DFT results

1. HfZrTiN₃ [Imm2]: SevenNet-0 (machine-learned potential) atomic volume 11 A^3/atom
2. ZrMoCN [P3m1]: MACE-MPA-0 (machine-learned potential) atomic volume 12 A^3/atom
3. ScInSiGeO7 [P1], -2.4% biaxial strain in the (001) plane: PBEsol atomic volume 12 A^3/atom
4. ZrTiS₄ [I4̄m2], ε_biax = +1% in the (110) plane: PBEsol atomic volume 21 A^3/atom